transition-state theory on r2SCAN+rVV10 run on bare Cu(111), HfCl4 adsorbed on a full inhibitor layer of methanesulfonic acid (bound by MeSO3H → CH3SO3* + ½ H2; 5.4 per nm²), less one molecule per cell,, 1.48 nm² cell, gas at 10 Pa (remark: not checked against measurements; the inhibitors move aside, over an unknown barrier; the reference layer relaxed to a lower form; with estimated vibrations) finished: log10 of the fractional coverage of physisorbed or chemisorbed intact molecules in equilibrium with the gas at 250 °C, not counting reactions = 0.0
transition-state theory on ωB97M-V//r2SCAN+rVV10 run on amorphous Si2N2O surface model with NH2, OH and NH groups at respective areal densities of 1.7, 3.4 and 3.4 nm⁻², tetrakis(dimethylamido)hafnium adsorbed, 1.18 nm² cell, gas at 10 Pa (remark: not checked against measurements; crowded by its periodic images; one patch of a glass that a learned potential made; the adsorbed molecule has a nearly broken bond; the slab has a lower form) finished: log10 of the fractional coverage of physisorbed or chemisorbed intact molecules in equilibrium with the gas at 250 °C, not counting reactions = -5.3
transition-state theory on optB88-vdW//r2SCAN+rVV10 run on hydrogen-terminated silicon (110) surface with one H atom on each topmost Si, BCl3 adsorbed, 1.25 nm² cell, gas at 10 Pa (remark: not checked against measurements) finished: log10 of the fractional coverage of physisorbed or chemisorbed intact molecules in equilibrium with the gas at 250 °C, not counting reactions = -8.3
transition-state theory on HSE06-D3(BJ)//r2SCAN+rVV10 run on amorphous Al2O3 with 7.2 OH per nm², bis(ethylcyclopentadienyl)ruthenium adsorbed on a full inhibitor layer of acetic acid (bound by AcOH + OH* → C2H3O2* + H2O; 5.4 per nm²), less one molecule per cell,, 1.11 nm² cell, gas at 10 Pa (remark: not checked against measurements; one patch of a glass that a learned potential made; the reference layer relaxed to a lower form; the slab has a lower form; with estimated vibrations) finished: log10 of the fractional coverage of physisorbed or chemisorbed intact molecules in equilibrium with the gas at 250 °C, not counting reactions = -6.1
transition-state theory on ωB97M-V//r2SCAN+rVV10 run on methylated amorphous SiO2 (a model of SiOCH), with 2.8 Si-CH3 and 1.4 OH per nm², (1-ethyl-1,4-cyclohexadiene)(ethylbenzene)ruthenium adsorbed on a full inhibitor layer of (dimethylamino)trimethylsilane (bound by SiMe3(NMe2) + H* → SiC3H9* + C2H7N; 0.7 per nm²), 1.45 nm² cell, gas at 10 Pa (remark: not checked against measurements; crowded by its periodic images; one patch of a glass that a learned potential made; the slab may have a lower form; with estimated vibrations) finished: log10 of the fractional coverage of physisorbed or chemisorbed intact molecules in equilibrium with the gas at 250 °C, not counting reactions = -7.4
transition-state theory on optB88-vdW//r2SCAN+rVV10 run on TiN (100), bare, MoCl5 adsorbed on a full inhibitor layer of butyltrihydroxysilane (bound by Si(nBu)(OH)3 → SiC4H11O3* + ½ H2; 5.6 per nm²), less one molecule per cell,, 1.78 nm² cell, gas at 10 Pa (remark: not checked against measurements; the adsorbed precursor is ionized, so this holds only at about one per cell; with estimated vibrations) finished: log10 of the fractional coverage of physisorbed or chemisorbed intact molecules in equilibrium with the gas at 400 °C, not counting reactions = -2.5
transition-state theory on rev-vdW-DF2//r2SCAN+rVV10 run on bare W(110) surface, MoF6 adsorbed on a full inhibitor layer of 3-hexyne (bound by hexyne → C6H9* + ½ H2; 3.4 per nm²), less one molecule per cell,, 1.48 nm² cell, gas at 10 Pa (remark: not checked against measurements; with estimated vibrations) finished: log10 of the fractional coverage of physisorbed or chemisorbed intact molecules in equilibrium with the gas at 400 °C, not counting reactions = 0.0
transition-state theory on rev-vdW-DF2//r2SCAN+rVV10 run on amorphous Ta2O5 surface with an OH density of 4.7 nm⁻², MoO2Cl2 adsorbed on a full inhibitor layer of butylphosphonic acid (bound by BuPO3H2 + OH* → PC4H10O3* + H2O; 4.7 per nm²), less one molecule per cell,, 1.27 nm² cell, gas at 10 Pa (remark: not checked against measurements; one patch of a glass that a learned potential made; the reference layer relaxed to a lower form; the slab has a lower form; with estimated vibrations) finished: log10 of the fractional coverage of physisorbed or chemisorbed intact molecules in equilibrium with the gas at 400 °C, not counting reactions = -6.4
transition-state theory on HSE06-D3(BJ)//r2SCAN+rVV10 run on amorphous InGaZnO4 surface with an OH density of 6.9 nm⁻², tetrakis(dimethylamido)hafnium adsorbed on a full inhibitor layer of (dimethylamino)trimethylsilane (bound by SiMe3(NMe2) + H* → SiC3H9* + C2H7N; 3.4 per nm²), 1.16 nm² cell, gas at 10 Pa (remark: not checked against measurements; one patch of a glass that a learned potential made; the slab has a lower form; with estimated vibrations) finished: log10 of the fractional coverage of physisorbed or chemisorbed intact molecules in equilibrium with the gas at 250 °C, not counting reactions = -9.6
transition-state theory on HSE06-D3(BJ)//r2SCAN+rVV10 run on amorphous Si3N4 film surface with NH2 and NH site densities of 4.3 and 4.3 nm⁻², respectively, tricarbonyl(trimethylenemethane)ruthenium adsorbed, 1.16 nm² cell, gas at 10 Pa (remark: not checked against measurements; one patch of a glass that a learned potential made; the slab has a lower form) finished: log10 of the fractional coverage of physisorbed or chemisorbed intact molecules in equilibrium with the gas at 250 °C, not counting reactions = -6.6
transition-state theory on rev-vdW-DF2//r2SCAN+rVV10 run on bare Mo(110) surface, trimethylamine adsorbed, 1.12 nm² cell, gas at 10 Pa (remark: this method missed its lab check on desorption) finished: log10 of the fractional coverage of physisorbed or chemisorbed intact molecules in equilibrium with the gas at 250 °C, not counting reactions = -1.9
transition-state theory on optB88-vdW//r2SCAN+rVV10 run on bare Ru(0001) surface, MoCl5 adsorbed on a full inhibitor layer of acetic acid (bound by AcOH → C2H3O2* + ½ H2; 7.6 per nm²), 1.57 nm² cell, gas at 10 Pa (remark: not checked against measurements; each molecule is taken to wait as the bound ion; the adsorbed precursor is ionized, so this holds only at about one per cell; with estimated vibrations) finished: log10 of the fractional coverage of physisorbed or chemisorbed intact molecules in equilibrium with the gas at 400 °C, not counting reactions = -2.2
transition-state theory on rev-vdW-DF2//r2SCAN+rVV10 run on NiAl (110), bare, MoCl5 adsorbed on a full inhibitor layer of aniline (bound by aniline → C6H6N* + ½ H2; 4.3 per nm²), 0.92 nm² cell, gas at 10 Pa (remark: not checked against measurements; the adsorbed precursor is ionized, so this holds only at about one per cell; with estimated vibrations) finished: log10 of the fractional coverage of physisorbed or chemisorbed intact molecules in equilibrium with the gas at 400 °C, not counting reactions = -8.2
transition-state theory on optB88-vdW//r2SCAN+rVV10 run on m-ZrO2(-111) hydroxylated with 4.5 bridging OH nm⁻², tricarbonyl(2,3-dimethylbutadiene)ruthenium adsorbed, 1.33 nm² cell, gas at 10 Pa (remark: not checked against measurements) finished: log10 of the fractional coverage of physisorbed or chemisorbed intact molecules in equilibrium with the gas at 250 °C, not counting reactions = -5.3
transition-state theory on rev-vdW-DF2//r2SCAN+rVV10 run on a-WO3 with 4.1 OH/nm² (W native oxide model), MoOF4 adsorbed, 1.46 nm² cell, gas at 10 Pa (remark: not checked against measurements; one patch of a glass that a learned potential made) finished: log10 of the fractional coverage of physisorbed or chemisorbed intact molecules in equilibrium with the gas at 250 °C, not counting reactions = -6.4
transition-state theory on optB88-vdW//r2SCAN+rVV10 run on Cu2O(100) model of the Cu native oxide, with 5.6 bridging OH sites per nm², bis(cyclopentadienyl)cobalt adsorbed, 1.43 nm² cell, gas at 10 Pa (remark: not checked against measurements) finished: log10 of the fractional coverage of physisorbed or chemisorbed intact molecules in equilibrium with the gas at 250 °C, not counting reactions = -5.9
transition-state theory on r2SCAN+rVV10 run on monoclinic HfO2(001) (aminated, bridging NH2: 3.8 nm⁻², bridging OH: 3.8 nm⁻²), (dimethylamino)trimethylsilane adsorbed, 1.06 nm² cell, gas at 10 Pa (remark: not checked against measurements; the slab has a lower form) finished: log10 of the fractional coverage of physisorbed or chemisorbed intact molecules in equilibrium with the gas at 250 °C, not counting reactions = -7.2
transition-state theory on r2SCAN+rVV10 run on bare Co(0001) surface, HfCl4 adsorbed on a full inhibitor layer of acetylacetone (enol) (bound by Hacac → C5H7O2* + ½ H2; 2.7 per nm²), less one molecule per cell,, 1.47 nm² cell, gas at 10 Pa (remark: not checked against measurements; with estimated vibrations) finished: log10 of the fractional coverage of physisorbed or chemisorbed intact molecules in equilibrium with the gas at 250 °C, not counting reactions = 0.0
transition-state theory on rev-vdW-DF2//r2SCAN+rVV10 run on amorphous TiO2 surface with an OH density of 4.1 nm⁻², tetrakis(dimethylamido)titanium adsorbed on a full inhibitor layer of acetic acid (bound by AcOH + OH* → C2H3O2* + H2O; 4.1 per nm²), less one molecule per cell,, 1.46 nm² cell, gas at 10 Pa (remark: not checked against measurements; one patch of a glass that a learned potential made; with estimated vibrations) finished: log10 of the fractional coverage of physisorbed or chemisorbed intact molecules in equilibrium with the gas at 250 °C, not counting reactions = -8.7
transition-state theory on r2SCAN+rVV10 run on bare Pt(111) surface, tricarbonyl(trimethylenemethane)ruthenium adsorbed on a full inhibitor layer of trimethoxy(propyl)silane (bound by Si(nPr)(OMe)3 → SiC6H15O3* + ½ H2; 1.8 per nm²), 1.67 nm² cell, gas at 10 Pa (remark: not checked against measurements; with estimated vibrations) finished: log10 of the fractional coverage of physisorbed or chemisorbed intact molecules in equilibrium with the gas at 250 °C, not counting reactions = -8.8